Relaxed structures from a DFT study of the reaction SiH3Cl* → SiH2Cl* + H* on Si-terminated IrSi(011) (axes b < a < c) precovered with 10.2 F per nm²

They can include metastable forms and reference structures, such as a clean host or a free molecule. Learned potentials proposed many of the starting structures, and made any amorphous part.

A slab (F16Ir48Si48), relaxed in rev-vdW-DF2 with the first 48 atoms held:
112
Lattice="13.176 0 0 -5.5698 11.9409 0 0 0 25" pbc="T T F"
Si 6.923 2.416 6
Si -0.296 2.818 6
Si 2.237 5.401 6
Si 8.194 5.803 6
Si -2.449 8.386 6
Si 3.507 8.788 6
Si 6.04 11.371 6
Si -1.179 11.774 6
Ir 0.398 0.6 6.788
Ir 4.62 2.107 6.788
Ir 8.888 3.585 6.788
Ir -0.066 5.092 6.788
Ir 4.201 6.571 6.788
Ir 8.423 8.078 6.788
Ir -0.485 9.556 6.788
Ir 3.737 11.063 6.788
Ir 6.696 0.194 7.05
Ir 10.963 1.672 7.05
Ir 2.009 3.179 7.05
Ir 6.277 4.657 7.05
Ir -2.677 6.164 7.05
Ir 1.59 7.643 7.05
Ir 5.812 9.15 7.05
Ir -3.096 10.628 7.05
Si 2.703 0.961 7.837
Si 8.66 1.364 7.837
Si 11.193 3.947 7.837
Si 3.973 4.349 7.837
Si 6.506 6.932 7.837
Si -0.713 7.334 7.837
Si 1.82 9.917 7.837
Si 7.777 10.319 7.837
Si 12.434 0.724 8.916
Si 5.215 1.126 8.916
Si 7.747 3.709 8.916
Si 0.528 4.111 8.916
Si 3.061 6.694 8.916
Si 9.018 7.096 8.916
Si -1.625 9.68 8.916
Si 4.331 10.082 8.916
Ir 10.131 0.415 9.704
Ir 1.222 1.894 9.704
Ir 5.444 3.401 9.704
Ir 9.712 4.879 9.704
Ir 0.758 6.386 9.704
Ir 5.025 7.864 9.704
Ir -3.929 9.371 9.704
Ir 0.339 10.849 9.704
Ir 7.476 1.504 9.839
Ir 11.795 2.947 9.841
Ir 7.135 5.912 9.838
Ir 2.455 8.905 9.838
Ir -2.258 11.892 9.841
Ir 2.808 4.522 9.904
Ir 6.612 10.428 9.925
Ir -1.859 7.46 9.978
Si 3.537 2.251 10.593
Si 9.468 2.65 10.586
Si 4.889 5.59 10.604
Si 7.305 8.199 10.617
Si 0.179 8.647 10.591
Si 2.537 11.248 10.615
Si -1.176 5.233 10.696
Si -4.542 11.597 10.684
Si 0.072 2.036 11.841
Si -3.065 8.226 11.936
Si 5.376 11.255 11.948
Si 1.252 5.474 11.958
Ir 10.85 1.697 12.315
Ir 10.108 5.718 12.289
Ir 5.567 8.779 12.332
Ir 2.11 3.19 12.37
Ir 6.107 4.45 12.432
Ir 1.543 7.796 12.369
Ir 6.667 0.154 12.539
Ir 3.62 5.981 12.544
Ir -0.606 4.133 12.618
Ir 3.314 10.301 12.564
Ir -3.244 10.579 12.58
Ir 4.299 1.519 12.659
Ir 8.397 2.923 12.652
Ir 7.961 7.45 12.7
Ir -0.895 9.166 12.656
Ir 7.591 11.871 12.704
Si 8.905 0.611 13.461
Si 8.106 5.157 13.47
Si 5.766 6.56 13.545
Si 2.01 1.057 13.559
Si 6.256 2.333 13.649
Si 3.594 8.113 13.556
Si 1.182 9.961 13.613
Si -1.199 11.319 13.581
Si 10.464 3.645 13.663
Si 8.461 9.369 14.028
Si 3.035 4.347 14.185
F -2.099 6.707 14.596
Si -0.963 7.857 14.601
F 7.221 10.193 14.704
F 0.374 7.042 14.93
F 9.068 0.593 15.055
F 8.174 5.23 15.074
F 5.776 6.612 15.148
F 1.933 1.156 15.159
F 6.449 2.292 15.233
F 4.156 3.77 15.165
F 1.975 4.942 15.221
F 3.554 8.237 15.151
F 1.266 9.915 15.208
F -1.154 11.434 15.179
F 10.541 3.721 15.253
F -3.956 8.843 15.335
F -1.263 8.722 15.89
